First-principles data

We ran HSE06 on r2SCAN+rVV10 geometries on Pca2₁ HfO₂ with 6.25% Ca on cation sites, compensated by vacancies on 3.12% of O sites (in-plane lattice fixed to the polar phase's (001) plane at 0% biaxial strain, most stable orientation of this phase, one Hf₃₀Ca₂O₆₂ special quasirandom structure) (remark: not checked against measurements) and found that its ΔE relative to the polar Pca2_1 film is 0.0 meV per formula unit.